Calculated properties

formula & system & functional & remark & valence band maximum below the vacuum level [eV] \\
\hline
NpSeO$_5$ & two-dimensional structure & SOGGA & - & 5.44 \\
GaB$_3$N$_2$P$_2$ & two-dimensional structure, -2% in-plane uniaxial strain perpendicular to the shortest lattice vector & WC & doubtful: the cell may not be fully relaxed & 5.26 \\